[DFT (PBE)] GaS, sheet, +1.6% uniaxial strain in its plane, at right angles to a shortest lattice vector: mean nearest-neighbour (NN) spacing = 2.361 Å, z_max − z_min of the atomic positions = 4.624 Å, min. S–1NN distance = 2.361 Å, longest S–X distance (X = first-shell neighbor) = 2.374 Å, transverse in-plane strain ε_trans = -0.333 %
[r2SCAN meta-GGA] ordered Mg₀.₅Zn₀.₅Se (P3m1, no. 156), +2.25% uniaxial strain along [11-20]: directionally averaged hole effective mass (harmonic mean) = 0.415 m0, total energy per atom referenced to zero strain = 2.249 meV per atom, uniaxial tensile stress (negative in compression) = 1.288 GPa
[EAM (force field)] PtCu₂ (P3̄m1, no. 164), +0.5% biaxial strain in the (0001) plane: frequency of the lowest Γ-point optical mode (negative values denote imaginary frequencies) = 71.08 cm^-1
[DFT (PBEsol)] GaAlAsSb (P3m1, no. 156): cell parameter a = 4.158 Å, lattice constant c = 6.861 Å, crystal density = 4.742 g/cm³, mean nearest-neighbour (NN) spacing = 2.509 Å, min. As–1NN distance = 2.466 Å, longest As–X distance (X = first-shell neighbor) = 2.512 Å
[DFT-LDA] InGaNAs (Pmm2, no. 25), -2% biaxial strain in the (100) plane: theoretical bandgap energy = 0.00 eV
[MEAM (force field)] L12 CoNi3 (Pm-3m): bulk modulus B0 = 196 GPa
[r²SCAN+D4] AsI₃ (R3̄, no. 148), +1.6% uniaxial strain along [1-100], other dimensions held: theoretical bandgap energy = 2.35 eV; vs observed: unstrained AsI3 (R-3): band gap = 2.54 eV (single crystal, linear extrapolation to 0 K)
[DFT (PBEsol)] ScBiMn2O6 (R3), +1.2% uniaxial strain along [0001]: mean atomic volume = 11.4 Å^3/atom